Computed values

DFT-PBE predicts that an atomically thin sheet of ScSbSeTe2 in R3m (1-layer) (remark: doubtful: it includes the strain energy of another functional's geometry) has an E_form of -0.73 eV/atom.
PET-OMAD-S (machine-learned potential) predicts that Ag3Ni in Pm-3m has an average volume per atom of 15.0 Å³ per atom.
DFT-PBE gives Hg substituting for In in ScInO3 in R32 (1 in 8) an energy of substitution of 4.65 eV.
GLLB-SC predicts that rhombohedral TiBaO3 in R3m has a computed bandgap of 4.38 eV. When TiBaO3 (P4mm) is measured, the band gap is 3.3 eV (n-type).
DFT-PBEsol gives a film, in (110) orientation, of HgS (thickness ≈ 10 Å) an electron affinity (EA) of 5.01 eV.
DFT-PBEsol predicts that the RhMnP4 (110) surface in P2/m (thickness t = 9.7 Å) has a D(E) averaged from about 0.2 eV below to about 0.2 eV above EF of 0.478 states/eV per atom, a degree of spin polarisation around EF of -12.59 % and a largest local magnetic moment (spin contribution) of 0.595 μB.
PBE+D3(BJ) gives a sheet of Nb2W3S5Se5 in Cm (1 layer) an average nearest-neighbour interatomic distance of 2.467 Å, a distance between the outermost atomic planes of 3.574 Å, an a of 3.284 Å and a lattice parameter b of 28.38 Å.
PET-OMat-S (machine-learned potential) gives NbTi2Hf2N5 in R3m a Voigt–Reuss–Hill shear modulus of 138.7 GPa, a polycrystalline Young's modulus (Hill) of 352.8 GPa, a single-crystal elastic constant C11 of 423.1 GPa, a single-crystal elastic constant C12 of 152.4 GPa, a single-crystal elastic constant C13 of 190.0 GPa and a single-crystal elastic constant C33 of 407.0 GPa.